{"compound": "orthorhombic CaYCu3", "space_group": "Cmcm, orthorhombic", "method": "r2SCAN", "abs. cross section per particle volume (small sphere in water, 400–700 nm) [μm²/μm³]": 31, "abs. cross section per particle volume (small sphere in water, 700–1350 nm) [μm²/μm³]": 4.0}
{"compound": "Ag5ZnAl2", "space_group": "Pbam", "method": "r2SCAN", "abs. cross section per particle volume (small sphere in water, 400–700 nm) [μm²/μm³]": 14, "abs. cross section per particle volume (small sphere in water, 700–1350 nm) [μm²/μm³]": 4.0}